Calculated properties

r2SCAN+U gives triclinic Mn$_2$Li$_2$OF$_6$ in P-1, triclinic an effective density of valence states at 300 K of 6.1e+20 per cm³, a distance to the next valence band of its spin of 0.05 eV and a distance to the valence top of the other spin of 1.61 eV.

r2SCAN+rVV10 gives KCeS2 in R-3m an effective density of valence states at 300 K of 2.4e+21 per cm³, a distance to the next valence band of its spin of 2.14 eV and a distance to the valence top of the other spin of 2.09 eV.

r2SCAN+U predicts that LiMgVF6 in P42nm has an effective density of valence states at 300 K of 1.1e+21 per cm³ and a distance to the next valence band of its spin of 0.00 eV.

r²SCAN predicts that Ac2UNpN6 in Fm-3m has an effective density of valence states at 300 K of 2.6e+19 per cm³, a distance to the next valence band of its spin of 0.00 eV and a distance to the valence top of the other spin of 0.16 eV.

r2SCAN+U predicts that rhombohedral Ni$_2$BiSbO$_6$ in R3, rhombohedral has an effective density of valence states at 300 K of 5.1e+20 per cm³, a distance to the next valence band of its spin of 0.51 eV and a distance to the valence top of the other spin of 0.10 eV.

r2SCAN+rVV10 gives triclinic Pu$_2$Li$_2$Br$_7$ in P-1, triclinic an effective density of valence states at 300 K of 7.5e+20 per cm³, a distance to the next valence band of its spin of 0.34 eV and a distance to the valence top of the other spin of 2.20 eV.

r2SCAN+U predicts that monoclinic V$_3$SrO$_8$ in C2/m, monoclinic has an effective density of valence states at 300 K of 5.8e+20 per cm³, a distance to the next valence band of its spin of 1.02 eV and a distance to the valence top of the other spin of 1.09 eV.

r2SCAN+U+rVV10 predicts that PbFe(TeO3)2 in C2/c has an effective density of valence states at 300 K of 8.2e+20 per cm³, a distance to the next valence band of its spin of 0.00 eV and a distance to the valence top of the other spin of 0.58 eV.

r2SCAN+U gives cubic VNpF$_6$ in Fm-3m, cubic an effective density of valence states at 300 K of 3.4e+21 per cm³ and a distance to the next valence band of its spin of 0.00 eV.

r2SCAN+U gives BaSr3Co4O12 in P1 an effective density of valence states at 300 K of 1.3e+20 per cm³, a distance to the next valence band of its spin of 0.11 eV and a distance to the valence top of the other spin of 0.10 eV.

r2SCAN+rVV10 predicts that triclinic IrY$_6$I$_{10}$ in P-1, triclinic has an effective density of valence states at 300 K of 1e+20 per cm³, a distance to the next valence band of its spin of 0.07 eV and a distance to the valence top of the other spin of 0.09 eV.

r²SCAN gives triclinic OsSr$_2$TlO$_6$ in P1, triclinic an effective density of valence states at 300 K of 2.1e+20 per cm³, a distance to the next valence band of its spin of 0.05 eV and a distance to the valence top of the other spin of 0.58 eV.

r2SCAN+U+rVV10 gives triclinic FeTeBr$_7$ in P1, triclinic an effective density of valence states at 300 K of 2.4e+20 per cm³, a distance to the next valence band of its spin of 0.01 eV and a distance to the valence top of the other spin of 0.04 eV.

r2SCAN+rVV10 gives triclinic UCrCsS$_4$ in P-1, triclinic an effective density of valence states at 300 K of 4.8e+20 per cm³, a distance to the next valence band of its spin of 0.01 eV and a distance to the valence top of the other spin of 1.34 eV.

r²SCAN predicts that Sr2ZnRhO5 in Cmc21 has an effective density of valence states at 300 K of 8.1e+19 per cm³, a distance to the next valence band of its spin of 0.00 eV and a distance to the valence top of the other spin of 0.11 eV.

r2SCAN+U gives V5O9 in P1 an effective density of valence states at 300 K of 9.5e+19 per cm³, a distance to the next valence band of its spin of 0.05 eV and a distance to the valence top of the other spin of 2.12 eV.

r2SCAN+U gives monoclinic Ni$_2$LaO$_4$ in C2/c, monoclinic an effective density of valence states at 300 K of 1.8e+20 per cm³, a distance to the next valence band of its spin of 0.08 eV and a distance to the valence top of the other spin of 0.62 eV.

r2SCAN+U gives rhombohedral SnInCo$_2$O$_6$ in R3, rhombohedral an effective density of valence states at 300 K of 4.2e+20 per cm³, a distance to the next valence band of its spin of 0.13 eV and a distance to the valence top of the other spin of 0.05 eV.

r2SCAN+rVV10 gives monoclinic GdBaCl$_5$ in C2/c, monoclinic an effective density of valence states at 300 K of 2.6e+19 per cm³, a distance to the next valence band of its spin of 0.33 eV and a distance to the valence top of the other spin of 0.06 eV.

r2SCAN+U gives monoclinic V$_4$FeMnO$_{12}$ in C2, monoclinic an effective density of valence states at 300 K of 1e+21 per cm³, a distance to the next valence band of its spin of 2.00 eV and a distance to the valence top of the other spin of 0.58 eV.

r²SCAN predicts that tetragonal Cr$_{12}$Ga$_2$Mn$_3$Se$_{24}$ in I-4m2, tetragonal has an effective density of valence states at 300 K of 1e+20 per cm³, a distance to the next valence band of its spin of 0.00 eV and a distance to the valence top of the other spin of 0.47 eV.

r²SCAN gives tetragonal FeNa$_2$GeS$_4$ in I-4, tetragonal an effective density of valence states at 300 K of 1.9e+20 per cm³, a distance to the next valence band of its spin of 1.98 eV and a distance to the valence top of the other spin of 0.73 eV.

r2SCAN+U predicts that Cd2Co3O8 in P-1 has an effective density of valence states at 300 K of 2e+20 per cm³, a distance to the next valence band of its spin of 0.26 eV and a distance to the valence top of the other spin of 0.08 eV.

r2SCAN+rVV10 predicts that hexagonal PuRbTe$_2$ in P6$_3$/mmc, hexagonal has an effective density of valence states at 300 K of 1e+19 per cm³, a distance to the next valence band of its spin of 0.00 eV and a distance to the valence top of the other spin of 1.10 eV.

r2SCAN+U predicts that MnFe7(PO4)8 in Pm has an effective density of valence states at 300 K of 4e+20 per cm³, a distance to the next valence band of its spin of 0.19 eV and a distance to the valence top of the other spin of 0.14 eV.

r²SCAN predicts that rhombohedral Yb$_4$Ra$_3$O$_9$ in R32, rhombohedral has an effective density of valence states at 300 K of 7.7e+19 per cm³, a distance to the next valence band of its spin of 0.04 eV and a distance to the valence top of the other spin of 0.53 eV.

r²SCAN gives monoclinic KCu$_3$O$_{10}$As$_2$ in C2/m, monoclinic an effective density of valence states at 300 K of 2.4e+20 per cm³, a distance to the next valence band of its spin of 0.43 eV and a distance to the valence top of the other spin of 0.17 eV.

r2SCAN+rVV10 predicts that monoclinic Np$_2$ScRb$_3$S$_6$ in C2/m, monoclinic has an effective density of valence states at 300 K of 5.6e+19 per cm³, a distance to the next valence band of its spin of 0.00 eV and a distance to the valence top of the other spin of 2.07 eV.

HSE gives monoclinic IrBaO$_3$ in C2/m, monoclinic an effective density of valence states at 300 K of 3.1e+20 per cm³.

r2SCAN+U+rVV10 gives triclinic C$_{10}$H$_{20}$MnO$_{12}$ in P-1, triclinic an effective density of valence states at 300 K of 2.1e+20 per cm³, a distance to the next valence band of its spin of 0.26 eV and a distance to the valence top of the other spin of 0.02 eV.

r2SCAN+U predicts that monoclinic MoNpSr$_2$O$_6$ in P2$_1$/c, monoclinic has an effective density of valence states at 300 K of 7.4e+19 per cm³, a distance to the next valence band of its spin of 0.05 eV and a distance to the valence top of the other spin of 2.46 eV.

r2SCAN+rVV10 gives triclinic C$_{16}$H$_{16}$CuN$_2$O$_{10}$ in P-1, triclinic an effective density of valence states at 300 K of 5.8e+20 per cm³, a distance to the next valence band of its spin of 0.50 eV and a distance to the valence top of the other spin of 0.35 eV.